Computed values

alpha-Al2O3 in R-3c, vacancy of O next to interstitial H, charge -3, C1 symmetry, atom: the defect's H, with 2 Al as neighbours | r²SCAN | bond angle Al-H-Al: 106 degrees
B3 aluminium arsenide, H interstitial, charge -1, C2v symmetry, atom: the defect's H, with 2 Al as neighbours | r²SCAN (remark: the cell may be too small) | bond angle Al-H-Al: 120 degrees